{"compound": "Pm-3m NiAl(110) on F-43m GaAs(110)", "method": "r2SCAN+rVV10", "shortest interatomic distance across the interface [Å]": 2.43, "dipole potential step across the interface [eV]": 0.352}